Computed values

formula, space group, case, theory, gap between the layers (at 15% tensile strain) [Å]
MoS2, P6_3/mmc, "2H, uniaxial tensile stress along [0001]", r2SCAN+rVV10, 4.025